First-principles data

| compound | space group | case | functional | remark | result |
|---|---|---|---|---|---|
| Ta2W3Al2 | R-3m | - | GGA-PBEsol | - | wavenumber of the lowest-lying optical phonon at the Brillouin zone centre (negative if imaginary) 98.70 1/cm |
| Fe2CoPd8 | C2/m | - | EAM (force field) | - | wavenumber of the lowest-lying optical phonon at the Brillouin zone centre (negative if imaginary) 93.92 1/cm |
| Mn3AlB4 | Pmmm | - | SevenNet-l3i5 (machine-learned potential) | doubtful: it relaxed to a cell whose proportions differ from the given one's by over 8% | wavenumber of the lowest-lying optical phonon at the Brillouin zone centre (negative if imaginary) 106.0 1/cm |
| LiAgPbN2 | P-4m2 | - | SevenNet-l3i5 (machine-learned potential) | - | wavenumber of the lowest-lying optical phonon at the Brillouin zone centre (negative if imaginary) -61.81 1/cm |
| Pt2ZnGa2 | P-3m1 | - | PET-OMat-S (machine-learned potential) | - | wavenumber of the lowest-lying optical phonon at the Brillouin zone centre (negative if imaginary) 80.36 1/cm |
| Sc2OsCu | P4/mmm | - | HSE | - | wavenumber of the lowest-lying optical phonon at the Brillouin zone centre (negative if imaginary) 116.7 1/cm |
| Ru2As3N | Pm | - | PET-MAD-S 1.6 (machine-learned potential) | - | wavenumber of the lowest-lying optical phonon at the Brillouin zone centre (negative if imaginary) 135.7 1/cm |
| Au2MnF6 | C2/m | - | PET-OMat-S (machine-learned potential) | - | wavenumber of the lowest-lying optical phonon at the Brillouin zone centre (negative if imaginary) -31.39 1/cm |
| RuF2Br2 | Cmmm | - | optB88-vdW | not the ground state | wavenumber of the lowest-lying optical phonon at the Brillouin zone centre (negative if imaginary) 81.96 1/cm |
| ordered Sc0.8In0.2N | I4/m | - | MACE-MPA-0 (machine-learned potential) | - | wavenumber of the lowest-lying optical phonon at the Brillouin zone centre (negative if imaginary) 163.1 1/cm |
| SbGaO2Se | P4mm | - | GGA-PBEsol | - | wavenumber of the lowest-lying optical phonon at the Brillouin zone centre (negative if imaginary) 73.93 1/cm; average high-frequency dielectric constant 9.234; optical absorption threshold at 10 per micron 2.207 eV; reflectivity R(λ = 589 nm) 34.35 %; refractive index at 589 nm 3.790; extinction coefficient at 589 nm 0.388 |
| MgHg4SeTe4 | Imm2 | - | PET-OMAD-S (machine-learned potential) | - | wavenumber of the lowest-lying optical phonon at the Brillouin zone centre (negative if imaginary) 12.50 1/cm |
| W2NbS5Te | P3m1 | - | GFN1-xTB (tight binding) | - | wavenumber of the lowest-lying optical phonon at the Brillouin zone centre (negative if imaginary) 19.67 1/cm |
| Ba2Au3P3 | Immm | - | MACE-MPA-0 (machine-learned potential) | - | wavenumber of the lowest-lying optical phonon at the Brillouin zone centre (negative if imaginary) -47.28 1/cm |
| Sr3Bi2O8 | R-3m | - | MACE-MPA-0 (machine-learned potential) | - | wavenumber of the lowest-lying optical phonon at the Brillouin zone centre (negative if imaginary) -113.7 1/cm |
| Cd10SSeTe8 | C2/m | - | PET-OMat-S (machine-learned potential) | - | wavenumber of the lowest-lying optical phonon at the Brillouin zone centre (negative if imaginary) -85.55 1/cm |
| RuIr6Ni | P4/mmm | - | SevenNet-0 (machine-learned potential) | - | wavenumber of the lowest-lying optical phonon at the Brillouin zone centre (negative if imaginary) 37.35 1/cm |
| IrPtCuAl6 | P4mm | - | MACE-MPA-0 (machine-learned potential) | - | wavenumber of the lowest-lying optical phonon at the Brillouin zone centre (negative if imaginary) 65.77 1/cm |
| LuNi2 Laves phase | Fd-3m | - | SevenNet-l3i5 (machine-learned potential) | - | wavenumber of the lowest-lying optical phonon at the Brillouin zone centre (negative if imaginary) 108.2 1/cm |
| C32H30O8S2 | P-1 | external pressure of 2 GPa | r2SCAN+D3(BJ) | - | wavenumber of the lowest-lying optical phonon at the Brillouin zone centre (negative if imaginary) 46.37 1/cm |
| MgNi2 | Pnma | - | EAM (force field) | - | wavenumber of the lowest-lying optical phonon at the Brillouin zone centre (negative if imaginary) -46.61 1/cm |
| Ni2SnSb | P-6m2 | - | GGA-PBEsol | - | wavenumber of the lowest-lying optical phonon at the Brillouin zone centre (negative if imaginary) 140.5 1/cm; reflectivity R(λ = 589 nm) 54.09 %; refractive index at 589 nm 2.626; extinction coefficient at 589 nm 3.119; refractive index at 193 nm 1.189; extinction coefficient at 193 nm 2.160 |
| Hf2TiPd4P4 | Pm | - | PET-OMAD-S (machine-learned potential) | - | wavenumber of the lowest-lying optical phonon at the Brillouin zone centre (negative if imaginary) 81.89 1/cm |
| HgZn4S2Se3 | R3m | - | Stillinger-Weber (force field) | - | wavenumber of the lowest-lying optical phonon at the Brillouin zone centre (negative if imaginary) 38.16 1/cm |
| IrCo2RuSi4 | Pmmm | - | PET-OMat-S (machine-learned potential) | - | wavenumber of the lowest-lying optical phonon at the Brillouin zone centre (negative if imaginary) -68.37 1/cm |
| C6H2B2Cl2O4 | P-1 | external pressure of 4 GPa | HSE06+D3(BJ) | - | wavenumber of the lowest-lying optical phonon at the Brillouin zone centre (negative if imaginary) 92.64 1/cm |
| Sn4PbSiN2 | P2/m | - | r²SCAN | - | wavenumber of the lowest-lying optical phonon at the Brillouin zone centre (negative if imaginary) -259.5 1/cm |
| In2BiS | P4/mmm | - | HSE | - | wavenumber of the lowest-lying optical phonon at the Brillouin zone centre (negative if imaginary) -98.87 1/cm |
| K2HfClBr5 | I4mm | - | PET-MAD-S 1.6 (machine-learned potential) | - | wavenumber of the lowest-lying optical phonon at the Brillouin zone centre (negative if imaginary) -39.05 1/cm |
| C2H3N | P21/c | at 1.5 GPa | PET-OMAD-S+D3(BJ) (machine-learned potential) | - | wavenumber of the lowest-lying optical phonon at the Brillouin zone centre (negative if imaginary) 77.79 1/cm |
| W5TiNi2 | P-4m2 | - | PET-OMat-S (machine-learned potential) | - | wavenumber of the lowest-lying optical phonon at the Brillouin zone centre (negative if imaginary) 78.67 1/cm |
| GeHf5N8 | F-43m | - | GGA-PBEsol | - | wavenumber of the lowest-lying optical phonon at the Brillouin zone centre (negative if imaginary) 61.37 1/cm; n_e − n_o 0.000 |